DFT results

[r2SCAN+rVV10] interstitial H at the coincidence interface of B20 CoSi(001) with two sheets of graphene, one solute atom per 0.77 nm², matched at 4:15 surface cells, rotated by 15°, graphene strained by 0.8% and -3% (remark: not checked against measurements; an idealized interface, with no sites tried inside the graphene; may not be fully relaxed; the host has moments that may be an artifact; the interface was relaxed in a higher electronic state): free surface segregation energy, bulk CoSi interstitial site → CoSi fracture surface (negative when surface-bound) = -1.29 eV
[r2SCAN+rVV10] hydroxylated monoclinic ZrO2(-111), with 4.5 bridging OH per nm², HfCl4 adsorbed on a full inhibitor layer of butanal (bound by butanal + H* → C4H9O*; 3.0 per nm²), less one molecule per cell,, 1.33 nm² cell: shortest hafnium–oxygen distance, from the molecule to the surface = 2.12 Å, height of the precursor Hf atom above the topmost heavy atom of the undisturbed layer = -2.1 Å, adsorbate net charge from Bader analysis = -0.15 e
[scalar-relativistic PBE0] Ag–Hf pair (neutral atoms, isolated), state: lowest found, energy reference: free atoms (remark: not checked against measurements; lacks spin-orbit coupling, which matters here): interatomic potential energy U(r) at r = 1.8 Å = 6.327 eV, interatomic potential energy U(r) at r = 2 Å = 2.039 eV, interatomic potential energy U(r) at r = 2.2 Å = 0.048 eV, interatomic potential energy U(r) at r = 2.4 Å = -0.859 eV
[r2SCAN+rVV10] monoclinic (P21/c) ZrO2 with S on 6.25% of the anion sites, Zr₃₂O₆₀S₄ supercell, zero stress: orientationally averaged static dielectric constant, clamped cell = 22.2, ε_min^S (static, smallest principal value) = 18.6, intermediate principal static κ at fixed strain = 23.0, largest principal static dielectric constant at fixed strain = 25.1
[HSE06 + one-dimensional multiphonon theory] 4H-SiC, iridium interstitial, net magnetization 1 μB (q = +2), 0 μB (q = +1), metastable geometry for q = +2 (remark: one charge is never the lowest (negative U); such values missed their lab check badly, and real capture can be far faster): direct nonradiative multiphonon hole capture cross section at T = 300 K, initial charge state +1 = 3.1e-17 cm², direct nonradiative multiphonon hole capture cross section at T = 150 K, initial charge state +1 = 6.1e-18 cm², direct nonradiative multiphonon hole capture cross section at T = 450 K, initial charge state +1 = 5.9e-17 cm², hole capture coefficient Cp at 300 K by direct multiphonon capture, initial charge state +1 = 2.8e-10 cm³/s, apparent activation energy Eσ for hole capture at charge +1, from the cross-section near 300 K = 0.05 eV
[scalar-relativistic PBE0] an isolated pair of neutral Al and Cr atoms, lowest electronic state found, classical scattering by the repulsive part of the potential, by centre-of-mass energy (remark: not checked against measurements): diffusion cross-section Q⁽¹⁾ at E = 100 eV = 3.04 Å², diffusion cross-section Q⁽¹⁾ at E = 300 eV = 1.74 Å², diffusion cross-section Q⁽¹⁾ at E = 1000 eV = 0.781 Å², diffusion cross-section Q⁽¹⁾ at E = 3000 eV = 0.353 Å²
[r²SCAN] amorphous 1:4:1 indium-gallium-zinc oxide, In atom (neighbours O at 2.14, 2.15, 2.17, 2.19, 2.22 and 2.39 Å; nearest metal Ga at 3.04 Å; 4.05 Å from the defect) at an O vacancy holding two H (charge +1; as H2; the missing O was bonded to 1 In and 2 Ga; nearest metals Ga at 2.1 Å, In at 2.5 Å, Ga at 2.6 Å, Ga at 2.9 Å and Ga at 3.4 Å) (remark: a learned potential made the glass; this form is never the stable one in HSE06): Ns↑ − Ns↓ in the atom's PAW sphere = 0.002 electrons, p-electron spin moment of the atom within its PAW sphere = 0.000 electrons, nd↑ − nd↓ in the atom's PAW sphere = 0.000 electrons
[PBE0-D3(BJ)//ωB97X-D3(BJ)] the gas-phase insertion RuCl2(CO)3 + SiH2 → Ru(SiH2Cl)Cl(CO)3 (remark: the same calculation in ωB97M-V missed its lab check on transition metals' reaction enthalpies): reaction enthalpy ΔHr (298 K) = -374.6 kJ mol⁻¹
[r2SCAN on r2SCAN+rVV10 geometries] a free-standing (110) film of 8 cation layers cut from polar orthorhombic (Pca21) HfO2, polar axis c, with 3 H2O taken up on each face per 36 Å² cell (remark: not checked against measurements): energy measured from the monoclinic (P21/c) bulk and a reservoir of free H₂O at 0 K = -44.8 meV per cation, relative energy of the parent bulk polymorph, referenced to bulk monoclinic P21/c = 61.7 meV per cation
[scalar-relativistic MP2] an isolated pair of neutral Br and Kr atoms, lowest electronic state found, classical scattering by the repulsive part of the potential, by centre-of-mass energy (remark: not checked against measurements): diffusion cross-section Q⁽¹⁾ at E = 100 eV = 4.73 Å², diffusion cross-section Q⁽¹⁾ at E = 300 eV = 2.83 Å², diffusion cross-section Q⁽¹⁾ at E = 1000 eV = 1.48 Å²
[RPBE on rev-vdW-DF2 geometries] single Sb atom on freestanding 1H-phase TaS₂ monolayer with two S vacancies on opposite faces at nearest sites (remark: the same calculation in r2SCAN+rVV10 missed its lab check): E_ads at the most favorable site, referenced to the isolated atom, positive for binding = 2.35 eV, transition-state energy for penetration relative to the free atom = -0.97 eV, relative energy of the deepest site (zero: adatom on pristine sheet) = -0.78 eV, transition-state energy for passing through the sheet, relative to an adatom on the pristine sheet = 0.60 eV
[binary-encounter-Bethe (BEB) theory on Hartree-Fock orbitals with an ωB97M-V threshold] gaseous BH3(NCMe), name: (acetonitrile)trihydridoboron (remark: not checked against measurements): electron collisional ionisation rate coefficient in a Maxwellian plasma with kT_e = 2 eV = 2.5e-16 m³/s, electron collisional ionisation rate coefficient in a Maxwellian plasma with kT_e = 3 eV = 2e-15 m³/s, electron collisional ionisation rate coefficient in a Maxwellian plasma with kT_e = 5 eV = 1.3e-14 m³/s, electron collisional ionisation rate coefficient in a Maxwellian plasma with kT_e = 10 eV = 6.4e-14 m³/s
[transition-state theory on r2SCAN+rVV10] a-Si₃N₄ with 4.3 NH₂/nm² and 4.3 NH/nm², reaction [C5H7O2]* + HfCl4 → Cl* + [C5H7O2]HfCl3 at a full inhibitor layer of acetylacetone (enol) (bound by Hacac + NH2* → C5H7O2* + NH3; 3.4 per nm²), less one molecule per cell,, supercell area 1.16 nm², p_gas = 10 Pa (remark: not checked against measurements; an unconfirmed saddle; its edge-sharing tetrahedra may be unusually reactive; one patch of a glass that a learned potential made; the separated products may be too high; the slab has a lower form; with estimated vibrations): common logarithm of the net per-site reaction rate in s⁻¹ at 150 °C, competition from other reactions ignored = -12.5, common logarithm of the net per-site reaction rate in s⁻¹ at 250 °C, competition from other reactions ignored = -7.8, common logarithm of the net per-site reaction rate in s⁻¹ at 350 °C, competition from other reactions ignored = -6.4
[LAK on r2SCAN geometries] P-4m2 phase of Si₃Ge with aluminum substituted for 0.694% of its silicon atoms (2.5×10²⁰ dopants per cm³), ordered alloy, periodic array of neutral dopants, site beside 2 Si and 2 Ge, at the undoped r2SCAN lattice, site symmetry mm2, no spin-orbit coupling (remark: the same calculation in HSE06 missed its lab check; another form is close in energy, and other methods may prefer it): computed hole-induced band gap change in the pristine host (jellium model, equal carrier density) = 0.005 eV, m*_opt (undoped host + jellium, same hole concentration) = 0.331 m0, unscreened Drude plasma frequency of the pure host with equivalent jellium-compensated hole doping = 1.02 eV
[r2SCAN+rVV10] hydroxyl-terminated α-Al₂O₃(0001) (15.3 μ-OH/nm²), band of the O-H stretch of hydrogen-bonded OH bonded to two Al (the highest in wavenumber of 3 such; one mode per cell) at the reacting site after the step O-H* + MoF6 → O-MoF5* + HF, A_cell = 1.4 nm² (remark: such values missed their lab check in r2SCAN+rVV10; the product may have lower forms): band position (harmonic approximation) = 3831 cm^-1, harmonic frequency ω of the deuterated analog (D for H) = 2791 cm^-1
[RPBE//rev-vdW-DF2] SiH3CH3 adsorbed on Si-terminated ZrSi2(021) (axes c < a < b) (remark: the same calculation in rev-vdW-DF2 missed its lab check): adsorption energy ΔE_ads (exothermic negative) = 0.13 eV, formation energy taking CH₄(g), SiH₄(g) and H₂(g) as reference states = 0.45 eV